First-principles data

the reaction Ir(EtCp)(cod)* → Ir(cyclo[CCH2CH2CHCHCH2CH2CH])(EtCp)* + H* on Ir(211) precovered with 5.5 H per nm², 1.82 nm² cell, cod: 1,5-cyclooctadiene by harmonic transition-state theory on RPBE//rev-vdW-DF2 (remark: an adsorbate's ring lies on the surface, and has nearly left its metal; the barrier may be far too high, as the path may not begin at the reactant's lowest pose; may be too fast, as any rise to the separated fragments isn't counted; the reactant is unbound in this method, so this means little) -> log10(k_1/s⁻¹), forward step, T = 200 °C 6.7, log10(k_1/s⁻¹), forward step, T = 300 °C 7.9, log10(k_1/s⁻¹), forward step, T = 400 °C 8.7
amorphous In-Zn mixed oxide with a molar In-to-Zn ratio of 1:5, Zn atom (bonded to 5 O; 3.66 Å from the defect) at an O vacancy (charge 0; the missing O was bonded to 1 In and 3 Zn; nearest metals In at 2.1 Å, Zn at 2.2 Å, Zn at 2.5 Å, Zn at 2.7 Å and Zn at 3.1 Å) by r²SCAN (remark: such values missed their lab check; a learned potential made the glass; it may ionize in a larger cell) -> ⁶⁷Zn NMR quadrupolar coupling parameter C_Q -21.1 MHz, asymmetry parameter η of the electric field gradient tensor 0.59
amorphous Ga-Zn oxide (Ga:Zn = 2:1), Ga atom (bonded to 4 O at 1.82 to 1.90 Å), defect-free, quenched sample 5 by r2SCAN with semicore states (remark: such values missed their lab check; a learned potential made the glass) -> quadrupole interaction constant C_Q of the ⁷¹Ga nucleus 20.3 MHz
non-crystalline In–Ga–Zn oxide with [In]:[Ga]:[Zn] = 1:3:6, O atom (bonded to 1 Ga and 2 Zn; to 1 Ga and 3 Zn without the defect; 2.75 Å from the defect) at an O vacancy with one H 3.7 Å away (charge -1; as H on metal; the missing O was bonded to 1 Ga and 3 Zn; the metals nearest to the vacant site are Ga at 1.3 Å, Ga at 1.7 Å, Zn at 2.3 Å, Zn at 3.3 Å and Zn at 3.4 Å) by r²SCAN (remark: such values missed their lab check; a learned potential made the glass; metals trap two of the electrons, and in HSE06 such forms are almost never as stable as charge +1) -> ¹⁷O C_Q 5.88 MHz, asymmetry parameter η of the electric field gradient tensor 0.40
SZn [F-43m, No. 216], silver interstitial at the S-core 30-degree Shockley partial, Burgers vector 1/6⟨112⟩, line along ⟨110⟩, glide plane (111), core structure: glide set, unreconstructed, one defect per 15.2 Å of line by HSE06 on r2SCAN geometries (remark: the same calculation in r2SCAN missed its lab check in Si; includes the potential of a charged line, which depends on the cell) -> defect–dislocation interaction energy, attraction counted as positive, Fermi energy 1.42 eV above the valence band edge 2.22 eV, defect–dislocation interaction energy, attraction counted as positive, Fermi energy 3.14 eV above the valence band edge 2.22 eV
(111) face of silicon whose topmost atoms each carry a single fluorine atom, Cl atom (in Cl3Zr; bonded to Zr; one of 3 alike) of reacted ZrCl4 (split into Cl3FZr (with F from the slab, on F) and Cl (on Si)), surface coverage 0.87 nm⁻² by r2SCAN ΔSCF on r2SCAN+rVV10 geometries (remark: not checked against measurements; an idealized termination; other products may be lower) -> Cl 2p3/2 XPS chemical shift referenced to the Cl atom bonded to Zr in the free ZrCl4 molecule -0.96 eV, ΔBE_initial(Cl 2p3/2) vs. Cl bonded to Zr in ZrCl4(g) 0.13 eV, screening contribution to the Cl 2p3/2 binding energy shift with respect to Cl bound to Zr in gaseous ZrCl4 -1.09 eV
OsSi [Pm-3m], free-standing 0.57 nm diameter [100] nanowire, 6 atoms per repeat, as Os3Si3 by PBEsol on rescaled r2SCAN geometries (remark: functionals differ widely on its moments; its moments gain little, and may vanish with more k-points) -> DOS at E_F 0.799 states/(eV atom)
first transition state in the aqueous cleavage of the Si-N bond of Si(NH2)3-NH2 (a cluster model of silicon nitride) by acid hydrolysis with H3O⁺, no further explicit waters, etchant at 1 mol/L, associative path; at this point: Si-O forms and H transfer by B3LYP-D4/C-PCM -> Si-N bond distance (bond to the leaving group) 1.816 angstrom, imaginary frequency (absolute value) 1379 cm-1, Si···O distance for the bond being formed 1.964 angstrom, angle between the incoming and leaving groups at the reaction center 76 deg
all-amorphous HfO2-on-InGa3Zn2O8 stack, Zn atom (bonded to 4 O at 1.94 to 2.09 Å; 4.7 Å from the defect's centre; 0.5 Å into the amorphous InGa3Zn2O8 from the interface) at an O vacancy with added H (charge +3; 4.2 Å into the amorphous InGa3Zn2O8 from the interface) in a stack by r2SCAN ΔSCF on HSE06 geometries (remark: atoms' shifts narrowly missed their lab check; one small model of the interface; includes a wider rearrangement of the stack; atoms move off their sites; the passivant doesn't stay bonded at the defect) -> Zn 2p chemical shift from the average binding energy in the bulk-like region of the amorphous InGa3Zn2O8 in the absence of the defect 0.35 eV
baddeleyite (O2Zr), Ni incorporated on the Zr sublattice, charge -2, spin 1, about C1 symmetry, nucleus: Ni with 5 O at 1.98 to 2.27 Å, part of the defect and with the most spin by PBEsol on HSE06 geometries (remark: transition-metal guests' couplings missed their lab check; much of the isotropic part may be the PAW potential's error; the orbital term is left out, and may be large) -> isotropic component of the nickel-61 hyperfine tensor 57.3 MHz
gaseous WCl2Br3, name: tribromodichlorotungsten by G0W0@ωB97X-D3(BJ)//ωB97X-D3(BJ) (remark: not checked against measurements) -> vertical ionization energy from occupied level 1 (counted from the HOMO, degenerate levels as one) 8.5 eV, vertical ionization energy from occupied level 2 (counted from the HOMO, degenerate levels as one) 10.1 eV, vertical ionization energy from occupied level 3 (counted from the HOMO, degenerate levels as one) 10.3 eV, vertical ionization energy from occupied level 4 (counted from the HOMO, degenerate levels as one) 10.9 eV, vertical ionization energy from occupied level 5 (counted from the HOMO, degenerate levels as one) 11.1 eV, vertical ionization energy from occupied level 6 (counted from the HOMO, degenerate levels as one) 11.3 eV
reaction Ni(CH2CHCH2)(Cp)* → Ni(cyclo[CCHCHCHCH])(CH2CHCH2)* + H* on Al/Ni-terminated NiAl(110) precovered with 10.7 H per nm², surface cell area 0.94 nm² by harmonic transition-state theory on RPBE//rev-vdW-DF2 (remark: may be too fast, as any rise to the separated fragments isn't counted; the reactant is unbound in this method, so this means little) -> log10(k_1/s⁻¹), forward step, T = 200 °C -2.5, log10(k_1/s⁻¹), forward step, T = 300 °C 0.0, log10(k_1/s⁻¹), forward step, T = 400 °C 1.8
O interstitial near the amorphous Al2O3/amorphous InGa3Zn2O8 interface, 1.9 Å into the amorphous InGa3Zn2O8 from interface 1, bonded to 2 Ga + 1 Zn at charge +1, bonded to 1 Ga + 1 In + 1 Zn at charge -2, Fermi level at the VBM of amorphous InGa3Zn2O8, against O2 molecules by r²SCAN (remark: one site in one model; the defect moves or rebonds away from this site; not checked against measurements) -> formation energy (q = +1) 0.15 eV, formation energy (q = 0) 0.81 eV
argutite (GeO2), Au incorporated on the Ge sublattice, ground-state configuration in each charge state by DD-r2SCAN (remark: not checked against measurements) -> relaxation volume in charge state 0 9.5 Å3
Zn/Au(111) (single adatom, B step, triangular microfacet) by transition-state theory on PBEsol with r2SCAN+rVV10's prefactor (remark: the same calculation in r2SCAN+rVV10 missed its lab check on barriers; only a scale, as the barrier is under 3 kT) -> Γ_hop per path for step descent at 400 °C 1.3e+11 s⁻¹
rutile TiO2 [P42/mnm], Al on Ti's site next to interstitial H, charge -1, spin 1/2, about C1 symmetry, nucleus: Ti with 6 O at 1.87 to 2.05 Å, 2.89 Å from the atom with the most spin by DD-PBE0 on HSE06 geometries (remark: hardly checked against measurements for such a metal; much of the isotropic part may be the PAW potential's error; the orbital term is left out, and may be large) -> isotropic part of the ⁴⁷Ti hyperfine tensor 2.58 MHz
non-crystalline In–Ga–Zn oxide with [In]:[Ga]:[Zn] = 5:1:6, O atom (bonded to 1 In, 1 Ga and 2 Zn at 1.90 to 2.28 Å), quenched structure 5, no defects by r2SCAN with semicore states (remark: such values missed their lab check; a learned potential made the glass; the sign means little, as η is near 1) -> ¹⁷O C_Q 1.87 MHz
AlSc2 [P63/mmc, No. 194], random substitution of scandium by aluminum, mean over directions with stationary atoms, defect-to-lattice-site ratio 5.9:100, or 9% of the scandium positions by LDA + Kubo-Greenwood on PBEsol geometries -> residual electrical resistivity 135 μΩ-cm, ρ_res/c (c = defect concentration) 23 μΩ cm per % of sites
Al-for-Si substitutional defect at the coincidence heterointerface between C54 TiSi2(001) and N-terminated wurtzite AlN(000-1), Si-site substitutional, d = 2.8 Å from the interface plane, solute density 1 per 0.79 nm², commensurate at 4:9 surface cells, rotated through 0.1°, AlN lattice strained by 2.5% and 1.9%, axes labelled so a < b < c by r²SCAN (remark: not checked against measurements; an idealized interface, with no sites tried inside the AlN) -> impurity segregation energy with respect to a substitutional lattice site in bulk TiSi2 (negative if bound) -0.87 eV
amorphous Ga-Zn mixed oxide with a molar Ga-to-Zn ratio of 5:1, Ga atom (bonded to 4 O; 2.66 Å from the defect) at interstitial H (charge -1; as a hydroxyl; nearest metals Ga at 2.2 Å, Zn at 2.5 Å, Ga at 2.5 Å, Ga at 2.7 Å and Ga at 3.1 Å) by r²SCAN (remark: such values missed their lab check; a learned potential made the glass; metals trap two of the electrons; includes a lasting rearrangement of the glass) -> quadrupole interaction constant C_Q of the ⁷¹Ga nucleus 16.1 MHz, asymmetry parameter η of the electric field gradient tensor 0.60
Co substituting for Ti at the (101) twin boundary in C54 TiSi2, 1.24 solute atoms per nm², with a the shortest axis and c the longest by r²SCAN -> shortest Co–Si interatomic distance 2.36 angstrom, QTAIM (Bader) atomic charge of the Co solute -0.26 e, expansion normal to the boundary relative to the clean boundary -0.03 angstrom
In dangling bond (backed by two As and two O) near the Al2O3/In-terminated InAs(001) interface, 1.0 Å into the InAs from interface 1, the upper cation-terminated (001) face of InAs against Al2O3, total charge 0, reaction: In• + NH3 → In-NH2 + H by HISS (remark: one path at one site in one model; the released atom ends up bonded, not free; an end point may not be fully relaxed; may include a change elsewhere in the stack; not checked against measurements) -> barrier height for the reverse reaction 1.15 eV
β-Si3N4(0001) with 6.0 NH2/nm² and 6.0 NH/nm², band of the N-H stretch of hydrogen-bonded NH bonded to two Si (the higher in wavenumber of 2 such; one mode per cell) at the reacting site before the step N-H* + N-Hf(NH2)3* → (N)2Hf(NH2)2* + NH3 (earlier: HfCl4 binds at N-H and loses Cl as HCl, then NH3 replaces the grafted group's Cl with NH2, releasing HCl (three times)), cell area 1.5 nm² by PBEsol -> mean bond length ⟨r⟩ of the stretching bonds 1.049 angstrom
O vacancy near the interface of a HfO2 and SiO2 bilayer on Si(110), HfO2 outermost, 0.5 Å into the amorphous SiO2 from interface 1, the upper (110) face of Si against SiO2, total charge 0, reaction: Si-Si + HF → Si-F + H-Si by r2SCAN+rVV10 (remark: one path at one site in one model; not checked against measurements) -> E_IS − E(site⁰) − E(HF, gas) 0.96 eV, E_TS relative to neutral site + HF(g) 1.18 eV, ΔE_FS vs. neutral site + HF(g) -1.35 eV
B diffusion along the Σ17 (530)[001] symmetric tilt grain boundary in bcc Mo by RPBE (remark: the same calculation in r2SCAN missed its lab check) -> ΔE_seg (reference: most stable solute site in bulk Mo, negative = segregation favored) -2.95 eV
α-Al2O3, Cl incorporated on the O sublattice complexed with Mg incorporated on the Al sublattice, defect charge of 0 by r²SCAN -> avg. Bader charge (3 O sites, 2.1 Å from defect center) -1.65 e, Bader charge on a single O atom at 2.2 Å from the defect centre -1.65 e, Bader charge on a single Al atom at 2.3 Å from the defect centre 2.50 e, Bader charge on a single Al atom at 2.4 Å from the defect centre 2.49 e, Bader charge on a single O atom at 2.8 Å from the defect centre -1.67 e, Bader charge on a single O atom at 3.0 Å from the defect centre -1.65 e
C [Fd-3m, No. 227], substitutional Ag impurity, spin-polarized, total moment 3 μB at charge state 0 and 2 μB at charge state -1 by r²SCAN (remark: the spin is unsure; such energies were too low in their lab check) -> vertical photoluminescence energy for electron capture at charge 0 1.37 eV, vertical excitation energy from the defect level to the CBM, initial charge state -1 1.60 eV, vertical PL energy, valence band hole captured by the defect at q = -1 2.76 eV, vertical valence-band-to-defect transition energy, initial charge 0 2.99 eV
the reaction CoH(PF3)4* → CoH(PF3)3* + PF3* on Si-terminated CoSi2(111) precovered with 5.4 Cl per nm², 1.49 nm² cell by harmonic transition-state theory on RPBE//rev-vdW-DF2 (remark: the barrier may be too high, as the path starts above the reactants' lowest state; only an estimate, as no saddle converged; may be too fast, as any rise to the separated fragments isn't counted) -> log₁₀ of the reaction probability per gas-surface collision at 300 °C, without blocking by the layer -31.8
4H-SiC [P63mc], B on C's site next to Mg on Si's site, on the quasi-cubic site of C and the quasi-cubic site of Si, net spin 0 μB at charge -1 and 1 μB at charge -2, in a metastable form at charge -1 by HISS + one-dimensional multiphonon theory with HSE06 coupling (remark: other routes probably dominate; depends on where the coupling is taken; such values missed their lab check badly, and real capture can be far faster) -> direct MPE hole capture cross section at 300 K (initial charge -2) 7.3e-24 cm²
gas-phase proton-transfer reaction ReF6 + H2O2 → Re(OOH)F5 + HF by ωB97X-D3(BJ) -> activation entropy ΔS‡ at 298 K and 1 bar for the doublet pathway from isolated reactants -163.9 J/(mol K), zero-point vibrational energy contribution to the enthalpy of activation from separated reactants along the doublet path 3.9 kJ/mol
amorphous In-Ga mixed oxide with a molar In-to-Ga ratio of 2:1, O atom (bonded to 3 In and 1 Ga at 1.87 to 2.43 Å), quenched structure 3, no defects by LAK on r2SCAN geometries (remark: such values missed their lab check; a learned potential made the glass) -> ¹⁷O C_Q 3.39 MHz
substitutional Ga on a top-layer N site of the TiN(100) surface, Ga moves off-site on relaxation by BEEF-vdW on rescaled rev-vdW-DF2 geometries (remark: the same calculation in rev-vdW-DF2 missed its lab check on pure metals; run without spin, though it may be magnetic) -> substitution energy of Ga for N, Ga from gaseous GaH3 minus 3/2 H2, N returned to gaseous NH3 minus 3/2 H2 0.59 eV, energy of segregation from the corresponding site 4.3 Å deep to this site (negative if favorable) -4.50 eV